Simulation summary

r2SCAN run on Ga5AlN4P2 in P3, neutral P vacancy (next to 4 Ga), 36-atom cell finished: mean outward relaxation of the nearest neighbours around the defect = -0.223 Å, maximum host-atom displacement Δr_max = 0.266 Å
rev-vdW-DF2 run on tetragonal Ti-Ru-Rh-Zn compound TiRuRhZn in P4mm, no. 99, (110) face, 8.6 Å film (remark: doubtful: it includes the strain energy of another functional's geometry) finished: E_surf = 2.31 J m⁻²
PBEsol run on tetragonal ytterbium iron sulfide Yb₂FeS₄ in I4₁/amd, no. 141, Ag substituting for Fe (Ag_Fe), 1 in 4 finished: maximum local spin moment = 3.276 μ_B
PBEsol run on tetragonal Ca-Nb-Ru compound CaNb₂Ru₃ in P4/mmm, no. 123 finished: V/N = 16.8 A^3/atom
revTPSS run on orthorhombic TaW₃S₄Se₄ in Pmm2, no. 25, neutral Se antisite on the S site (Se_S) (next to 1 Ta and 2 W), 24-atom cell, from the pure elements (remark: doubtful: it includes the strain energy of another functional's geometry) finished: E_form = 0.37 eV
PET-OMAD-S (machine-learned potential) run on orthorhombic hafnium tantalum molybdenum silicide Hf₂TaMoSi₂ in Pmc2₁, no. 26, neutral Mo antisite on the Hf site (Mo_Hf) (9-fold site), 24-atom cell, from the pure elements finished: E_form = 1.59 eV
MACE-MPA-0 (machine-learned potential) run on orthorhombic GaAlNP in Pmc2₁, no. 26 finished: lowest zone-centre optic mode frequency (negative when imaginary) = 95.61 cm⁻¹
BEEF-vdW run on trigonal mercury zinc sulfide Hg₅ZnS₆ in P3m1, no. 156 finished: calculated E_LUMO − E_HOMO = 0.000 eV
OFR2 run on tetragonal niobium chromium nitride NbCrN in P4/nmm, no. 129, neutral N vacancy (V_N), 24-atom cell finished: DOS within ~0.4 eV of EF = 0.461 states/eV per atom
r2SCAN run on delta-Pd2Al3 in P-3m1, (10-10) surface, 14.6 Å film finished: DOS within ~0.2 eV of EF = 0.275 states/eV per atom
HSE06+D3(BJ) run on trigonal ZrP₂O₆F₂ in P3̄, no. 147 finished: calculated widest band gap in the vicinity of the Fermi level = 6.025 eV, calculated E_LUMO − E_HOMO = 6.025 eV
SOGGA run on tetragonal yttrium nickel copper phosphide Y₂Ni₄CuP₃ in P4̄m2, no. 115, neutral Y vacancy (V_Y), 40-atom cell, from the pure elements (remark: doubtful: it includes the strain energy of another functional's geometry) finished: E_form = 4.99 eV